Simulation summary

Within PBE+D3, the (1 1 1) surface plane of α-Li$_2$O (21.4 Å film) is found to have an electron affinity of 0.8 eV. SnSi$_2$ (Imma) was studied in r2SCAN, where its formation energy per atom equals 0.1 eV per atom. A (010) film of CoNiSi2 (about 12 Å thick (on the ordered crystal's own axes), with Ir for the outermost Co) was studied in PBEsol, where its DOS within ~0.2 eV of E$_F$ equals 0.434 states/eV per atom. The (11$\bar{2}$0) surface plane of ilmenite CdSnO$_3$ (R$\bar{3}$) (11.0 Å film) was studied in AM05, where its electron affinity equals 5.6 eV. A neutral vacant W site (Va$_{\mathrm{W}}$) in orthorhombic WP (32-atom cell) was studied in r2SCAN, where its DOS within ~0.4 eV of E$_F$ equals 0.436 states/eV per atom. Within HSE06@PBE, the (100) surface of HfSnO4 (P-421m) (7.3 Å film) is found to have an ionization energy of 9.0 eV. A neutral Cu interstitial in Al3BN4 (Cmc21) (32-atom cell) was studied in LDA (remark: doubtful), where its total spin moment per cell equals 0.000 μB and its max. atomic spin moment m$_s$ equals 0.000 μB. Within PBEsol, the (100) surface of Al3PAs2 (I-4m2) (4.0 Å film) is found to have a surface energy per unit area of 0.7 J/m^2. The (11$\bar{2}$0) surface plane of Cd$_2$PI (P3m1) (4.3 Å film) was studied in revTPSS (remark: doubtful: it includes the strain energy of another functional's geometry), where its surface energy per unit area equals 0.2 J/m^2. Within PBEsol, Hf at the Ta position (Hf$_{\mathrm{Ta}}$) in ordered Ta$_{0.5}$Nb$_{0.5}$N (Cmc2$_1$) (1 in 8) is found to have a calculated energy separation between the highest filled and lowest empty states of 0.000 eV. The (0 0 1) surface plane of BaSi (Cmcm) (10.2 Å film) was studied in rSCAN, where its work function φ equals 2.5 eV. Within r2SCAN, a neutral vacant Mg site (Va$_{\mathrm{Mg}}$) (site 1 of 2) in MgZn$_2$O$_3$ (R3) (24-atom cell, from the pure elements) is found to have an energy of formation of 8.9 eV.